Relaxed structures from a DFT study of a P vacancy near the interface of Al2O3 on In-terminated InP(001)

They can include metastable forms and reference structures, such as a clean host or a free molecule. Learned potentials proposed many of the starting structures, and made any amorphous part.

A periodic cell (Al58H2In56O98P47, charge -3), relaxed in r2SCAN:
261
Lattice="11.8136 0 0 0 11.8136 0 0.3338 0.4991 31.6408" pbc="T T T"
In 6.468 5.715 0.023
In 0.515 0.107 0.113
O 7.929 10.829 0.111
In 9.007 3.057 0.171
In 11.514 6.303 0.175
In 2.787 3.304 0.266
In 6.101 0.021 0.449
In 2.959 9.069 1.021
In 8.956 9.222 0.96
P 4.554 4.74 1.564
P 7.447 1.763 1.707
P 10.33 4.632 1.696
P 1.572 1.69 1.838
P 1.39 7.373 1.836
P 7.351 7.465 1.787
P 10.684 10.756 1.902
P 4.583 10.614 2.042
In 8.998 0.298 3.25
In 0.044 3.179 3.234
In 5.945 3.263 3.185
In 3.088 6.044 3.265
In 8.896 6.065 3.289
In 2.998 0.288 3.43
In 6.001 8.969 3.408
In 0.091 9.059 3.356
P 4.576 1.752 4.738
P 1.573 4.599 4.72
P 7.544 10.54 4.699
P 10.411 1.747 4.779
P 7.467 4.595 4.761
P 4.462 7.548 4.806
P 10.415 7.534 4.753
P 1.611 10.472 4.816
In 0.083 0.187 6.216
In 6.029 0.203 6.202
In 8.97 9.052 6.245
In 3.049 3.153 6.265
In 8.976 3.189 6.334
In 0.115 6.086 6.282
In 6.015 6.085 6.254
In 3.026 9 6.381
P 1.554 1.645 7.651
P 7.471 1.665 7.713
P 4.537 4.641 7.676
P 7.489 7.587 7.71
P 10.437 10.518 7.71
P 4.548 10.556 7.696
P 10.52 4.592 7.807
P 1.601 7.468 7.837
In 8.938 0.182 9.199
In 3.075 0.266 9.186
In 5.929 3.123 9.193
In 8.997 6.113 9.21
In 11.898 9.018 9.219
In 6.002 9.08 9.201
In 0.316 3.164 9.396
In 3.032 5.855 9.423
P 10.367 1.689 10.628
P 7.413 4.686 10.623
P 4.507 7.626 10.627
P 1.504 10.609 10.627
P 4.316 1.88 10.699
P 10.497 7.511 10.746
P 7.447 10.558 10.674
In 2.177 3.991 11.46
In 5.897 0.352 12.007
In 2.956 9.07 12.047
In 8.92 3.221 12.075
In 8.937 9.036 12.118
In 11.849 0.288 12.165
In 5.915 6.138 12.16
In 0.239 5.947 12.259
P 1.517 1.99 13.384
P 4.264 4.614 13.38
P 4.429 10.609 13.436
P 7.395 1.799 13.536
P 7.451 7.606 13.65
P 10.313 10.585 13.617
P 10.292 4.676 13.686
P 1.492 7.733 13.682
In 2.953 0.389 14.748
In 5.797 3.257 14.917
In 5.932 9.22 14.916
In 8.853 0.339 15.025
In 3.016 6.142 14.961
In 11.806 3.172 15.077
In 11.732 9.095 15.126
In 8.854 6.08 15.194
P 1.388 10.846 16.324
P 4.587 1.511 16.377
P 4.564 7.638 16.419
P 1.54 4.713 16.522
P 7.244 10.783 16.458
P 10.35 1.682 16.64
P 7.283 4.577 16.623
P 10.449 7.467 16.736
In 2.905 9.182 17.38
In 8.774 9.132 17.524
In 3.007 2.962 17.599
In 6.249 6.472 17.932
In 0.28 0.475 18.135
In 8.759 3.027 18.102
O 1.475 7.957 18.343
In 5.993 0.4 18.365
In 0.451 6.16 18.358
O 7.273 8.106 18.614
O 1.486 2.045 18.774
O 7.726 1.415 19.129
O 4.39 3.3 19.148
H 9.51 4.059 19.284
O 2.623 10.157 19.3
O 8.58 10.238 19.374
O 3.346 5.979 19.665
Al 1.281 8.991 19.728
O 4.296 0.665 19.752
O 5.567 10.195 19.843
O 0.655 4.614 19.888
Al 7.088 9.296 19.914
Al 4.568 4.811 19.973
O 6.037 5.821 19.966
O 11.388 9.351 20.001
O 11.501 11.793 20.085
Al 1.079 2.938 20.213
Al 10.065 10.655 20.305
Al 3.938 10.824 20.298
Al 4.327 2.222 20.714
O 11.696 6.971 20.651
Al 7.914 1.417 20.926
O 11.378 2.473 21.012
O 6.202 2.174 21.125
Al 3.04 6.799 21.13
O 2.232 8.325 21.094
O 2.544 2.928 21.222
O 9.486 0.463 21.328
Al 0.393 5.506 21.37
O 7.121 8.231 21.395
Al 6.153 6.712 21.523
Al 10.929 8.351 21.502
O 4.707 4.016 21.576
O 9.536 9.573 21.629
O 8.482 3.059 21.701
Al 11.34 0.785 21.754
O 3.138 10.645 21.989
Al 10.212 3.255 22.127
Al 6.643 3.675 22.111
O 2.062 5.641 22.129
O 4.49 6.903 22.141
O 7.259 11.954 22.13
O 4.222 1.183 22.337
O 10.872 4.89 22.386
O 1.192 0.899 22.545
Al 3.021 4.067 22.572
O 6.867 5.441 22.555
O 9.817 7.398 22.643
Al 2.121 9.25 22.617
Al 8.424 8.576 22.678
O 0.303 9.064 22.686
Al 5.902 1.075 22.782
Al 8.909 11.515 22.989
Al 2.811 12.134 22.982
O 10.805 11.48 23.212
O 10.921 2.332 23.47
O 6.436 2.68 23.568
Al 10.195 6.016 23.635
O 1.568 3.713 23.762
O 2.84 8.097 23.788
Al 0.968 2.035 23.944
O 4.099 4.733 23.869
O 8.491 9.989 23.867
Al 3.776 6.553 23.959
O 7.57 7.705 24.033
Al 11.73 10.231 23.979
O 8.764 1.109 24.147
Al 7.167 6.017 24.247
O 1.742 10.329 24.251
O 8.879 5.192 24.45
O 2.741 1.211 24.541
O 6.085 0.43 24.57
O 11.666 6.348 24.594
Al 7.261 1.735 24.782
Al 1.132 5.09 24.862
O 5.269 6.844 24.852
Al 10.229 1.634 25.092
Al 2.355 8.966 25.253
Al 8.134 8.955 25.291
O 12.018 1.407 25.409
Al 4.988 4.522 25.377
O 6.725 4.758 25.418
O 2.563 5.943 25.385
O 10.953 9.56 25.41
O 6.319 9.562 25.582
O 9.408 7.588 25.768
Al 8.456 4.124 25.901
Al 11.32 7.753 25.875
O 10.152 3.311 25.993
Al 6.042 11.241 26.04
Al 3.653 1.368 26.053
O 4.575 2.935 26.121
Al 5.37 8.159 26.051
O 7.764 2.49 26.233
O 1 4.261 26.445
O 1.202 8.302 26.386
O 3.689 8.736 26.366
O 9.688 0.456 26.481
O 4.529 11.787 26.733
O 8.551 9.722 26.895
Al 10.232 10.513 26.884
Al 0.725 0.955 26.99
O 4.468 5.3 26.998
Al 2.587 5.066 27.137
Al 11.379 3.57 27.247
O 11.066 6.513 27.2
Al 9.301 6.633 27.244
O 6.532 7.442 27.237
O 12.037 11.155 27.241
O 2.364 1.414 27.307
O 8.607 5.042 27.442
O 6.904 12.072 27.396
Al 8.39 1.28 27.586
Al 2.568 8.064 27.75
Al 4.787 3.615 27.886
O 11.512 1.969 28.038
O 1.897 6.403 28.107
Al 5.532 6.306 28.26
Al 7.629 8.856 28.25
O 3.048 3.768 28.355
O 10.787 9.411 28.412
O 4.13 7.517 28.536
Al 5.373 12.127 28.539
O 4.868 2.04 28.611
O 6.129 4.606 28.637
Al 12.059 6.111 28.567
O 6.047 9.67 28.606
O 8.516 2.666 28.744
O 8.817 7.469 28.659
O 11.659 4.405 28.824
Al 0.39 10.345 28.776
Al 3.049 1.892 28.944
Al 7.859 4.246 28.919
O 1.982 9.5 28.856
O 9.214 12.121 29.031
O 3.676 11.912 29.334
Al 10.673 1.199 29.431
Al 5.153 8.531 29.566
Al 9.988 8.397 29.681
O 8.45 9.54 29.744
O 11.442 7.093 29.808
O 6.111 7.075 29.92
O 11.792 11.68 29.908
Al 3.009 10.476 29.982
Al 8.057 11.208 30.007
O 6.45 12.007 30.019
O 1.72 2.115 30.129
Al 0.575 3.473 30.188
O 8.124 4.829 30.61
O 10.909 2.47 30.721
O 4.158 9.343 30.712
H 4.25 2.992 30.842
O 1.306 4.722 31.182
O 10.383 8.47 31.42
O 2.114 10.811 31.443

A periodic cell (Al58H2In56O98P47, charge -2, net moment 1 μB), relaxed in r2SCAN:
261
Lattice="11.8136 0 0 0 11.8136 0 0.3338 0.4991 31.6408" pbc="T T T"
In 6.451 5.726 0.013
In 0.508 0.128 0.097
O 7.906 10.845 0.11
In 8.99 3.064 0.164
In 11.496 6.31 0.178
In 2.764 3.324 0.257
In 6.078 0.035 0.44
In 8.936 9.235 0.947
In 2.943 9.079 1.013
P 4.521 4.771 1.555
P 7.42 1.782 1.701
P 10.295 4.651 1.702
P 1.545 1.717 1.833
P 1.36 7.405 1.846
P 7.313 7.493 1.77
P 10.654 10.792 1.877
P 4.557 10.633 2.038
In 8.97 0.319 3.236
In 11.827 3.2 3.226
In 5.907 3.286 3.157
In 3.062 6.075 3.258
In 8.844 6.092 3.271
In 0.061 9.115 3.336
In 2.974 0.317 3.408
In 5.979 8.994 3.399
P 4.57 1.757 4.724
P 1.549 4.621 4.709
P 7.389 4.639 4.748
P 10.348 7.602 4.704
P 7.511 10.573 4.703
P 10.369 1.773 4.778
P 4.431 7.589 4.809
P 1.568 10.541 4.814
In 6.009 0.221 6.22
In 11.856 0.24 6.236
In 3.044 3.156 6.219
In 11.864 6.153 6.18
In 8.93 9.093 6.248
In 8.886 3.208 6.282
In 5.959 6.126 6.273
In 3.006 9.081 6.346
P 1.532 1.715 7.664
P 7.435 1.696 7.745
P 4.472 4.654 7.688
P 10.419 4.673 7.675
P 1.528 7.549 7.724
P 7.447 7.627 7.723
P 4.516 10.597 7.735
P 10.402 10.555 7.724
In 3.007 0.299 9.186
In 8.978 0.27 9.229
In 5.906 3.187 9.193
In 0.409 3.523 9.213
In 8.982 6.148 9.177
In 5.919 9.048 9.235
In 11.87 9.031 9.189
In 2.676 5.723 9.256
P 10.536 1.837 10.549
P 4.361 7.456 10.541
P 7.444 4.684 10.62
P 1.511 10.582 10.624
P 4.287 1.915 10.724
P 10.566 7.444 10.737
P 7.446 10.567 10.657
In 5.91 0.343 12.045
In 8.981 3.209 12.039
In 2.565 3.683 12.048
In 2.975 9.01 12.008
In 11.848 0.28 12.1
In 5.937 6.161 12.09
In 8.974 9.015 12.081
In 0.379 5.806 12.216
P 4.455 10.545 13.416
P 7.46 1.78 13.519
P 1.493 1.824 13.551
P 4.456 4.672 13.564
P 7.483 7.583 13.607
P 1.533 7.655 13.647
P 10.352 10.565 13.576
P 10.379 4.629 13.659
In 3.026 0.267 14.83
In 5.988 9.188 14.909
In 8.896 0.293 15.015
In 5.928 3.183 15.013
In 8.928 6.079 15.146
In 3.042 6.159 15.05
In 11.761 9.046 15.082
In 11.805 3.147 15.164
P 1.406 10.769 16.341
P 4.628 1.47 16.416
P 7.274 10.765 16.448
P 4.626 7.63 16.45
P 7.4 4.57 16.63
P 1.564 4.691 16.553
P 10.369 1.619 16.667
P 10.482 7.457 16.72
In 2.949 9.144 17.419
In 8.809 9.123 17.525
In 3.031 2.93 17.62
In 6.316 6.438 17.948
In 8.812 2.987 18.142
In 0.317 0.423 18.164
In 6.02 0.351 18.41
In 0.47 6.147 18.395
O 1.492 7.94 18.352
O 7.308 8.097 18.613
O 1.495 2.022 18.776
O 7.741 1.397 19.143
O 4.409 3.296 19.15
H 9.572 4.028 19.303
O 2.635 10.149 19.306
O 8.593 10.242 19.362
O 3.343 5.971 19.665
Al 1.284 8.983 19.732
O 4.296 0.662 19.758
O 5.592 10.214 19.813
O 0.662 4.595 19.896
Al 7.11 9.29 19.911
Al 4.568 4.807 19.98
O 6.042 5.813 19.966
O 11.389 9.337 19.986
O 11.515 11.78 20.106
Al 1.084 2.917 20.22
Al 10.071 10.653 20.314
Al 3.945 10.824 20.309
O 11.699 6.952 20.637
Al 4.335 2.216 20.727
Al 7.917 1.41 20.944
O 11.377 2.462 21.007
O 6.206 2.168 21.129
Al 3.04 6.79 21.134
O 2.232 8.316 21.093
O 2.551 2.919 21.222
O 9.488 0.453 21.334
Al 0.395 5.491 21.378
O 7.119 8.229 21.388
Al 6.155 6.708 21.527
Al 10.929 8.336 21.494
O 4.708 4.01 21.579
O 9.535 9.553 21.615
O 8.484 3.053 21.701
Al 11.338 0.786 21.781
O 3.148 10.635 21.989
Al 10.215 3.248 22.127
Al 6.646 3.67 22.118
O 2.062 5.633 22.13
O 4.491 6.896 22.137
O 7.257 11.946 22.136
O 4.224 1.171 22.344
O 10.872 4.882 22.391
O 1.198 0.891 22.55
Al 3.021 4.06 22.578
O 6.867 5.436 22.554
O 9.818 7.386 22.634
Al 2.122 9.243 22.617
Al 8.427 8.568 22.676
O 0.302 9.056 22.676
Al 5.903 1.066 22.797
Al 8.907 11.514 23.001
Al 2.813 12.12 22.994
O 10.802 11.468 23.215
O 10.924 2.306 23.456
O 6.437 2.675 23.573
Al 10.19 6.011 23.639
O 1.566 3.709 23.762
O 2.839 8.091 23.786
O 4.099 4.729 23.872
O 8.494 9.982 23.861
Al 0.979 2.026 23.953
Al 3.773 6.548 23.967
O 7.567 7.702 24.026
Al 11.728 10.22 23.977
O 8.761 1.11 24.151
Al 7.158 6.018 24.25
O 1.744 10.325 24.239
O 8.872 5.191 24.448
O 2.74 1.208 24.546
O 6.085 0.426 24.578
O 11.663 6.345 24.593
Al 7.258 1.733 24.795
O 5.271 6.845 24.849
Al 1.128 5.088 24.864
Al 10.228 1.634 25.096
Al 2.355 8.963 25.25
Al 8.13 8.953 25.288
O 12.015 1.413 25.413
Al 4.984 4.516 25.381
O 6.72 4.755 25.42
O 2.56 5.943 25.382
O 10.95 9.557 25.409
O 6.317 9.563 25.578
O 9.402 7.586 25.763
Al 8.453 4.127 25.901
Al 11.317 7.753 25.874
O 10.151 3.314 25.984
Al 5.367 8.161 26.048
Al 6.038 11.238 26.049
Al 3.647 1.369 26.062
O 4.571 2.933 26.127
O 7.762 2.494 26.242
O 0.997 4.263 26.447
O 1.199 8.304 26.382
O 3.687 8.738 26.363
O 9.684 0.459 26.484
O 4.523 11.788 26.74
O 8.546 9.724 26.892
Al 10.227 10.515 26.883
Al 0.716 0.961 26.996
O 4.462 5.303 26.997
Al 2.58 5.071 27.139
Al 11.371 3.577 27.245
O 11.06 6.52 27.201
Al 9.294 6.638 27.244
O 6.528 7.445 27.235
O 12.032 11.158 27.237
O 2.356 1.421 27.311
O 8.605 5.045 27.442
O 6.898 12.078 27.399
Al 8.384 1.284 27.591
Al 2.561 8.07 27.749
Al 4.781 3.622 27.892
O 11.502 1.978 28.041
O 1.89 6.409 28.107
Al 7.622 8.861 28.25
Al 5.525 6.313 28.258
O 3.041 3.775 28.362
O 10.778 9.419 28.414
O 4.122 7.523 28.535
Al 5.36 12.135 28.538
O 4.859 2.048 28.618
O 6.124 4.613 28.638
Al 12.052 6.121 28.569
O 6.041 9.678 28.601
O 8.81 7.475 28.659
O 8.518 2.673 28.752
O 11.647 4.415 28.823
Al 0.382 10.353 28.775
Al 3.04 1.903 28.947
Al 7.854 4.253 28.917
O 1.973 9.507 28.854
O 9.201 12.126 29.034
O 3.662 11.924 29.337
Al 10.656 1.211 29.43
Al 5.143 8.541 29.562
Al 9.979 8.403 29.681
O 8.44 9.546 29.748
O 11.436 7.104 29.811
O 6.103 7.087 29.915
O 11.783 11.695 29.901
Al 2.996 10.485 29.979
Al 8.04 11.214 30.005
O 6.433 12.013 30.018
O 1.711 2.134 30.136
Al 0.558 3.487 30.187
O 8.111 4.84 30.611
O 10.896 2.481 30.723
O 4.147 9.353 30.709
H 4.245 3.006 30.857
O 1.28 4.741 31.185
O 10.365 8.471 31.424
O 2.098 10.823 31.439

A periodic cell (Al58H2In56O98P47, charge -1), relaxed in r2SCAN:
261
Lattice="11.8136 0 0 0 11.8136 0 0.3338 0.4991 31.6408" pbc="T T T"
In 6.45 5.72 0.007
In 0.512 0.134 0.083
O 7.897 10.846 0.11
In 8.988 3.055 0.151
In 2.761 3.316 0.247
In 11.494 6.302 0.176
In 6.069 0.036 0.433
In 8.928 9.233 0.93
In 2.939 9.075 1.005
P 4.519 4.768 1.557
P 7.417 1.78 1.698
P 10.283 4.647 1.704
P 1.543 1.716 1.834
P 7.303 7.494 1.765
P 1.353 7.407 1.851
P 10.646 10.795 1.864
P 4.553 10.63 2.037
In 5.907 3.283 3.147
In 8.965 0.316 3.223
In 11.821 3.201 3.213
In 3.062 6.078 3.248
In 8.83 6.095 3.259
In 0.05 9.124 3.32
In 2.974 0.316 3.396
In 5.976 8.994 3.392
P 4.579 1.747 4.717
P 1.545 4.624 4.703
P 10.326 7.619 4.691
P 7.504 10.577 4.703
P 10.361 1.776 4.774
P 7.376 4.645 4.753
P 4.426 7.593 4.809
P 1.557 10.55 4.809
In 11.846 6.168 6.135
In 6.011 0.218 6.221
In 11.839 0.24 6.224
In 3.052 3.151 6.183
In 8.917 9.102 6.247
In 8.871 3.205 6.268
In 5.95 6.136 6.273
In 3.01 9.101 6.326
P 1.56 1.697 7.642
P 10.394 4.706 7.648
P 4.467 4.635 7.685
P 1.483 7.592 7.684
P 7.444 7.625 7.729
P 4.508 10.602 7.742
P 10.396 10.563 7.728
P 7.424 1.709 7.752
In 0.42 3.541 9.051
In 2.598 5.723 9.092
In 3.013 0.297 9.209
In 8.992 0.3 9.214
In 5.903 3.187 9.216
In 8.978 6.162 9.196
In 5.891 9.026 9.221
In 11.85 9.045 9.206
P 10.587 1.893 10.536
P 4.297 7.404 10.526
P 7.445 4.688 10.625
P 1.51 10.584 10.63
P 7.445 10.567 10.642
P 4.291 1.911 10.746
P 10.571 7.443 10.752
In 8.998 3.228 12.044
In 2.967 9.002 12.013
In 5.925 0.334 12.057
In 11.858 0.292 12.101
In 5.918 6.15 12.087
In 8.971 9.02 12.084
In 2.615 3.608 12.154
In 0.406 5.822 12.241
P 4.463 10.532 13.41
P 7.48 1.783 13.512
P 1.483 1.798 13.601
P 4.472 4.675 13.602
P 7.474 7.578 13.59
P 10.357 10.575 13.564
P 10.406 4.634 13.66
P 1.545 7.657 13.666
In 3.046 0.247 14.851
In 5.996 9.183 14.917
In 8.904 0.293 15.022
In 5.954 3.175 15.032
In 8.94 6.092 15.139
In 3.047 6.162 15.085
In 11.761 9.056 15.086
In 11.801 3.152 15.201
P 1.414 10.762 16.347
P 4.64 1.468 16.422
P 7.278 10.766 16.444
P 4.639 7.63 16.463
P 7.425 4.575 16.627
P 1.566 4.694 16.573
P 10.371 1.611 16.68
P 10.487 7.467 16.714
In 2.96 9.141 17.432
In 8.815 9.128 17.53
In 3.037 2.925 17.631
In 6.333 6.434 17.956
In 0.326 0.415 18.177
In 8.819 2.984 18.159
O 1.489 7.95 18.35
In 6.025 0.344 18.429
In 0.486 6.152 18.428
O 7.313 8.101 18.612
O 1.496 2.021 18.776
O 7.744 1.397 19.145
O 4.415 3.301 19.149
H 9.578 4.042 19.302
O 2.639 10.155 19.305
O 8.595 10.25 19.358
O 3.334 5.973 19.664
Al 1.285 8.992 19.735
O 4.294 0.668 19.754
O 5.6 10.228 19.805
O 0.663 4.588 19.903
Al 7.116 9.294 19.915
Al 4.562 4.811 19.983
O 6.037 5.816 19.964
O 11.387 9.336 19.981
O 11.518 11.778 20.112
Al 1.085 2.91 20.227
Al 10.07 10.656 20.319
Al 3.947 10.832 20.314
O 11.697 6.943 20.626
Al 4.339 2.219 20.733
Al 7.917 1.409 20.95
O 11.374 2.461 21.005
O 6.207 2.168 21.128
Al 3.037 6.791 21.137
O 2.23 8.317 21.091
O 2.554 2.917 21.223
O 9.487 0.449 21.335
Al 0.394 5.487 21.386
O 7.115 8.231 21.387
Al 6.154 6.709 21.531
Al 10.927 8.332 21.489
O 4.707 4.01 21.579
O 9.531 9.545 21.607
O 8.485 3.052 21.7
Al 11.336 0.79 21.794
O 3.149 10.633 21.987
Al 10.214 3.247 22.128
Al 6.646 3.669 22.121
O 2.061 5.633 22.132
O 4.49 6.895 22.136
O 7.256 11.944 22.137
O 4.226 1.165 22.342
O 10.872 4.88 22.395
O 1.2 0.891 22.551
Al 3.02 4.059 22.582
O 6.867 5.435 22.553
O 9.819 7.381 22.63
Al 2.12 9.242 22.617
Al 8.428 8.565 22.677
O 0.3 9.052 22.671
Al 5.903 1.063 22.804
Al 8.904 11.514 23.007
Al 2.813 12.117 22.996
O 10.799 11.463 23.216
O 10.925 2.296 23.451
O 6.437 2.672 23.574
Al 10.189 6.011 23.643
O 1.565 3.708 23.763
O 2.838 8.089 23.784
O 4.099 4.727 23.872
O 8.496 9.979 23.86
Al 0.983 2.025 23.955
Al 3.772 6.546 23.971
O 7.567 7.7 24.024
Al 11.726 10.215 23.975
O 8.759 1.111 24.154
O 1.743 10.322 24.235
Al 7.158 6.016 24.25
O 8.871 5.188 24.447
O 2.741 1.207 24.547
O 6.084 0.426 24.582
O 11.663 6.346 24.594
Al 7.256 1.735 24.8
O 5.272 6.842 24.849
Al 1.128 5.088 24.865
Al 10.228 1.632 25.097
Al 2.356 8.962 25.249
Al 8.131 8.951 25.289
O 12.015 1.414 25.414
Al 4.985 4.515 25.382
O 6.72 4.753 25.42
O 2.561 5.942 25.383
O 10.95 9.555 25.41
O 6.319 9.562 25.58
O 9.402 7.584 25.761
Al 8.453 4.126 25.9
Al 11.318 7.753 25.874
O 10.151 3.313 25.982
Al 5.369 8.16 26.047
Al 3.648 1.368 26.062
O 4.571 2.932 26.13
Al 6.039 11.236 26.053
O 7.761 2.494 26.249
O 0.997 4.264 26.449
O 1.2 8.304 26.382
O 3.689 8.738 26.361
O 9.684 0.46 26.487
O 4.524 11.788 26.745
O 8.548 9.721 26.895
Al 10.227 10.514 26.883
Al 0.716 0.961 26.997
O 4.462 5.301 26.999
Al 2.581 5.07 27.141
Al 11.37 3.578 27.244
O 11.059 6.521 27.201
Al 9.294 6.637 27.242
O 6.529 7.446 27.237
O 12.03 11.158 27.237
O 2.356 1.421 27.312
O 8.607 5.043 27.442
O 6.898 12.078 27.403
Al 8.384 1.283 27.593
Al 2.562 8.069 27.747
Al 4.782 3.622 27.892
O 11.505 1.981 28.044
O 1.893 6.409 28.108
Al 5.525 6.311 28.256
Al 7.626 8.857 28.252
O 3.041 3.775 28.367
O 10.78 9.418 28.418
O 4.124 7.524 28.534
Al 5.358 12.138 28.536
O 4.859 2.051 28.623
O 6.126 4.612 28.64
Al 12.053 6.122 28.566
O 6.049 9.678 28.611
O 8.812 7.472 28.661
O 8.529 2.672 28.76
O 11.646 4.417 28.824
Al 0.383 10.352 28.772
Al 3.04 1.903 28.944
Al 7.855 4.251 28.913
O 1.973 9.507 28.854
O 9.197 12.122 29.036
O 3.66 11.927 29.34
Al 10.65 1.211 29.425
Al 5.144 8.54 29.562
Al 9.982 8.399 29.681
O 11.443 7.103 29.813
O 8.444 9.542 29.758
O 6.1 7.083 29.918
O 11.783 11.698 29.899
Al 2.996 10.485 29.976
Al 8.033 11.21 30.001
O 6.429 12.014 30.018
O 1.719 2.14 30.146
Al 0.557 3.488 30.183
O 8.11 4.838 30.612
O 10.899 2.478 30.726
O 4.146 9.352 30.711
H 4.265 3.004 30.871
O 1.274 4.738 31.195
O 10.361 8.455 31.43
O 2.098 10.823 31.439
